{"compound": "CsSb2Cl7", "space_group": "P-1, No. 2", "method": "r2SCAN+rVV10", "centroid of the occupied Cl 3p PDOS (E_VBM = 0) [eV]": -1.95}
{"compound": "Ga2GeS", "space_group": "I-42d", "method": "DFT (r2SCAN)", "centroid of the occupied Ge 4p PDOS (E_VBM = 0) [eV]": -2.30, "S 3p electron count per atom (filled states)": 4.5, "centroid of the occupied S 3p PDOS (E_VBM = 0) [eV]": -4.09}
{"compound": "ordered CdGeAs1.5P0.5", "space_group": "C2, No. 5", "method": "r2SCAN+rVV10", "centroid of the occupied As 4s PDOS (E_VBM = 0) [eV]": -10.90, "As 4p electron count per atom (filled states)": 3.9, "centroid of the occupied As 4p PDOS (E_VBM = 0) [eV]": -2.80, "P 3p electron count per atom (filled states)": 4.0, "centroid of the occupied P 3p PDOS (E_VBM = 0) [eV]": -3.13}
{"compound": "RbH2SBr", "space_group": "Pmma, No. 51", "method": "r2SCAN+rVV10", "centroid of the occupied Br 4p PDOS (E_VBM = 0) [eV]": -0.50}
{"compound": "Ba2Ac2S5", "space_group": "Cmce, No. 64", "method": "r2SCAN+rVV10", "centroid of the occupied S 3p PDOS (E_VBM = 0) [eV]": -1.44}
{"compound": "KDyVCl6", "space_group": "P-31c, No. 163", "method": "r2SCAN+U+rVV10", "centroid of the occupied Cl 3p PDOS (E_VBM = 0) [eV]": -3.48}
{"compound": "K2NaPaSe4", "space_group": "P2/m, No. 10", "method": "r2SCAN+rVV10", "centroid of the occupied Se 4p PDOS (E_VBM = 0) [eV]": -1.41}
{"compound": "Rb2GeAs2", "space_group": "Ibam, No. 72", "method": "r2SCAN+rVV10", "centroid of the occupied As 4s PDOS (E_VBM = 0) [eV]": -9.91, "As 4p electron count per atom (filled states)": 4.0, "centroid of the occupied As 4p PDOS (E_VBM = 0) [eV]": -1.85}
{"compound": "CaAg2SnSe4", "space_group": "I222, No. 23", "method": "r2SCAN+rVV10", "centroid of the occupied Se 4p PDOS (E_VBM = 0) [eV]": -3.58}
{"compound": "CuAu-ordered GaAs0.5P0.5", "method": "DFT (r2SCAN)", "centroid of the occupied As 4p PDOS (E_VBM = 0) [eV]": -2.95, "P 3p electron count per atom (filled states)": 3.7, "centroid of the occupied P 3p PDOS (E_VBM = 0) [eV]": -3.28}
{"compound": "TlMnInBr6", "space_group": "P-31c", "method": "r2SCAN+U+rVV10", "centroid of the occupied In 5s PDOS (E_VBM = 0) [eV]": -6.26, "In 5p electron count per atom (filled states)": 1.5, "Br 4p electron count per atom (filled states)": 5.4, "centroid of the occupied Br 4p PDOS (E_VBM = 0) [eV]": -2.06}
{"compound": "CsLaIn2Cl6", "space_group": "R3, No. 146", "method": "r2SCAN+rVV10", "centroid of the occupied In 5s PDOS (E_VBM = 0) [eV]": -1.87, "In 5p electron count per atom (filled states)": 0.8, "Cl 3p electron count per atom (filled states)": 5.5, "centroid of the occupied Cl 3p PDOS (E_VBM = 0) [eV]": -2.45}
{"compound": "BiTeSe", "space_group": "C2/m", "method": "r2SCAN+rVV10", "centroid of the occupied Te 5p PDOS (E_VBM = 0) [eV]": -2.53, "Se 4p electron count per atom (filled states)": 4.5, "centroid of the occupied Se 4p PDOS (E_VBM = 0) [eV]": -2.41}
{"compound": "CsCuHfTeSe2", "space_group": "P2_1/m, No. 11", "method": "r2SCAN+rVV10", "centroid of the occupied Te 5s PDOS (E_VBM = 0) [eV]": -11.25, "Te 5p electron count per atom (filled states)": 4.7, "centroid of the occupied Te 5p PDOS (E_VBM = 0) [eV]": -2.62, "Se 4p electron count per atom (filled states)": 4.8, "centroid of the occupied Se 4p PDOS (E_VBM = 0) [eV]": -3.28}
{"compound": "Cs3LaI6", "space_group": "P4_2/m, No. 84", "method": "r2SCAN+rVV10", "centroid of the occupied I 5p PDOS (E_VBM = 0) [eV]": -0.89}
{"compound": "ordered AgIn0.5Ga0.5Se2", "space_group": "I-4, No. 82", "method": "r2SCAN+rVV10", "centroid of the occupied Ga 4s PDOS (E_VBM = 0) [eV]": -7.62, "Ga 4p electron count per atom (filled states)": 1.7, "Se 4p electron count per atom (filled states)": 4.6, "centroid of the occupied Se 4p PDOS (E_VBM = 0) [eV]": -2.90}
{"compound": "K8SnP4", "space_group": "Fd-3m, No. 227", "method": "r2SCAN+rVV10", "centroid of the occupied P 3p PDOS (E_VBM = 0) [eV]": -0.73}
{"compound": "Cs2CdSiSe4", "space_group": "Fddd", "method": "r2SCAN+rVV10", "centroid of the occupied Se 4p PDOS (E_VBM = 0) [eV]": -1.74}
{"compound": "CsMnAcBr6", "space_group": "P-31c, No. 163", "method": "r2SCAN+U+rVV10", "centroid of the occupied Ac 5f PDOS (E_VBM = 0) [eV]": -1.21, "Br 4p electron count per atom (filled states)": 5.5, "centroid of the occupied Br 4p PDOS (E_VBM = 0) [eV]": -1.43}
{"compound": "Rb2NaAcCl6", "space_group": "P2_1/c, No. 14", "method": "r2SCAN+rVV10", "centroid of the occupied Cl 3p PDOS (E_VBM = 0) [eV]": -0.60}
{"compound": "CsKNbSeS2", "space_group": "P-1, No. 2", "method": "r2SCAN+rVV10", "centroid of the occupied Se 4p PDOS (E_VBM = 0) [eV]": -2.34, "S 3p electron count per atom (filled states)": 4.7, "centroid of the occupied S 3p PDOS (E_VBM = 0) [eV]": -3.08}
{"compound": "RbBiS2", "space_group": "R-3m, No. 166", "method": "r2SCAN+rVV10", "centroid of the occupied S 3p PDOS (E_VBM = 0) [eV]": -1.60}
{"compound": "γ-germanium telluride", "space_group": "Pnma, No. 62", "method": "r2SCAN+rVV10", "centroid of the occupied Te 5p PDOS (E_VBM = 0) [eV]": -3.27}
{"compound": "CsGd2CuSeS3", "space_group": "Cmcm, No. 63", "method": "r2SCAN+rVV10", "centroid of the occupied Cu 3d PDOS (E_VBM = 0) [eV]": -1.73, "Se 4p electron count per atom (filled states)": 4.8, "centroid of the occupied Se 4p PDOS (E_VBM = 0) [eV]": -2.31, "S 3p electron count per atom (filled states)": 4.8, "centroid of the occupied S 3p PDOS (E_VBM = 0) [eV]": -2.89}
{"compound": "HgInVCl6", "space_group": "C2", "method": "r2SCAN+U+rVV10", "centroid of the occupied V 3d PDOS (E_VBM = 0) [eV]": -2.60, "Cl 3p electron count per atom (filled states)": 5.4, "centroid of the occupied Cl 3p PDOS (E_VBM = 0) [eV]": -3.26}
{"compound": "NaBaLaBr6", "space_group": "P-31c, No. 163", "method": "r2SCAN+rVV10", "centroid of the occupied Br 4p PDOS (E_VBM = 0) [eV]": -0.87}
{"compound": "Tl3OsBr2Cl6", "space_group": "C2/m, No. 12", "method": "r2SCAN+rVV10", "centroid of the occupied Br 4p PDOS (E_VBM = 0) [eV]": -1.09, "Cl 3p electron count per atom (filled states)": 5.3, "centroid of the occupied Cl 3p PDOS (E_VBM = 0) [eV]": -3.24}
{"compound": "Tl2ScSbTe4", "space_group": "P2/m", "method": "r2SCAN+rVV10", "centroid of the occupied Sb 5s PDOS (E_VBM = 0) [eV]": -9.27, "Sb 5p electron count per atom (filled states)": 2.7, "Te 5s electron count per atom (filled states)": 1.8, "centroid of the occupied Te 5s PDOS (E_VBM = 0) [eV]": -11.46, "Te 5p electron count per atom (filled states)": 4.5, "centroid of the occupied Te 5p PDOS (E_VBM = 0) [eV]": -2.87}
{"compound": "Cu2CdGeTe2Se2", "space_group": "C2, No. 5", "method": "r2SCAN+rVV10", "centroid of the occupied Se 4p PDOS (E_VBM = 0) [eV]": -3.82}
{"compound": "Cu2NpCl6", "space_group": "P2_1/c, No. 14", "method": "r2SCAN+U+rVV10", "centroid of the occupied Cl 3p PDOS (E_VBM = 0) [eV]": -3.08}
{"compound": "CsCaSbI6", "space_group": "P312, No. 149", "method": "r2SCAN+rVV10", "centroid of the occupied I 5p PDOS (E_VBM = 0) [eV]": -1.29}
{"compound": "K2SrInCl5", "space_group": "Cmc2_1, No. 36", "method": "r2SCAN+rVV10", "centroid of the occupied Cl 3p PDOS (E_VBM = 0) [eV]": -2.45}